Calculated properties

Calculations on the reaction CH2CHCH* + O* → CH2CHC* + OH* on the Ir(111) surface with rev-vdW-DF2 (remark: not checked against measurements) yield a reaction energy at infinite separation of the adsorbed species of 0.06 eV.
Calculations on the etch step *TiCl + *O + HF(g) + HF(g) → *TiCl-F + *O-H + HF(g) (HF splitting its H-F bond over TiCl and O, with a second HF as the proton's relay) on chlorinated rutile TiO2(110), with 2.6 terminal Cl and 2.6 bridging Cl per nm² (1.15 nm² cell) with ωB97M-V//r2SCAN+rVV10 (remark: not checked against measurements; includes the strain of a crowded layer; other bonds change too; sensitive to the slab's thickness; the product isn't quite the equation's) yield an energy change of reaction, separated reactants to products after desorption of -1.23 eV, a reaction energy with products still adsorbed, relative to the separated reactants of -1.79 eV and a product desorption energy of 0.56 eV.
Calculations on the reaction Ti(N(CH3)2)2Cl2* → Ti(N(CH3)2)Cl2* + N(CH3)2* on Si-terminated C54-TiSi2(111) with optB88-vdW//rev-vdW-DF2 (remark: this method puts whole depositions too far uphill) yield a reaction energy at infinite separation of the adsorbed species of 0.04 eV.
Calculations on the reaction CH3F* → CH3* + F* on Al-terminated RuAl(100) with optB88-vdW//rev-vdW-DF2 (remark: not checked against measurements) yield a reaction energy at infinite separation of the adsorbed species of -2.87 eV.
With rev-vdW-DF2, we obtain for the CHCN* fragmentation step giving CH* + CN* on an Cu(111) slab (remark: not checked against measurements) a reaction energy at infinite separation of the adsorbed species of 0.68 eV.
With HSE06-D3(BJ)//r2SCAN+rVV10, we obtain for the reaction O-H* + Si(nBu)(OH)3 → O-Si(nBu)(OH)2* + H2O (Si(nBu)(OH)3 = butyltrihydroxysilane) on methylated amorphous SiO2 (a model of SiOCH), with 2.8 Si-CH3 and 1.4 OH per nm² (1.45 nm² cell) (remark: not checked against measurements; one patch of a glass that a learned potential made; the slab may have a lower form) a reaction energy with the products still adsorbed, referenced to the separated reactants of -0.84 eV, a ΔEr for non-interacting reactants going to non-interacting products of -0.59 eV, a reaction energy from the separated reactants to the separated products, with the surface annealed of -0.73 eV and a desorption energy of the gaseous by-product of 0.26 eV.
With optB88-vdW//rev-vdW-DF2, we obtain for Si2H6(ads) → 2 SiH3(ads) on Rh(111) with 9.9 preadsorbed Si atoms per nm² (surface cell area 1.01 nm²) (remark: not checked against measurements) a reaction energy at infinite separation of the adsorbed species of -1.24 eV.
Calculations on the reaction NH* + O* → OH* + N* on Mo(111) with rev-vdW-DF2 (remark: not checked against measurements) yield a reaction energy at infinite separation of the adsorbed species of 0.25 eV.
Calculations on RuO(OH)* → RuO2* + H* on Ru(0001) with optB88-vdW//rev-vdW-DF2 (remark: this method puts whole depositions too far uphill) yield a reaction energy at infinite separation of the adsorbed species of 0.01 eV.
With optB88-vdW//rev-vdW-DF2, we obtain for the conversion of adsorbed AlH3I and adsorbed TiI3 into adsorbed TiHI3 and adsorbed AlH2I on Al-terminated Al3Ti(110) (remark: this method puts whole depositions too far uphill) a reaction energy at infinite separation of the adsorbed species of -0.40 eV.
Calculations on the reaction CoCp(CO)2* → Co(cyclo[CCHCHCHCH])(CO)2* + H* on Si-terminated CoSi2(111) precovered with 1.3 Co(Cp) per nm² (surface cell area 1.49 nm²) with optB88-vdW//rev-vdW-DF2 (remark: this method puts whole depositions too far uphill; an adsorbed state may be short-lived) yield a reaction energy at infinite separation of the adsorbed species of -0.04 eV.
With r2SCAN+rVV10, we obtain for the reaction O-H* + Ru(EtCp)2 → O-Ru(EtCp)* + EtCpH (Ru(EtCp)2 = bis(ethylcyclopentadienyl)ruthenium) at a full inhibitor layer of butanethiol (bound by BuSH + OH* → C4H9S* + H2O; 3.1 per nm²) on amorphous Ta2O5 with 4.7 OH per nm² (1.27 nm² cell) (remark: not checked against measurements; one patch of a glass that a learned potential made; the separated products may be too high; the slab has a lower form) a ΔEr for non-interacting reactants going to non-interacting products of 1.04 eV.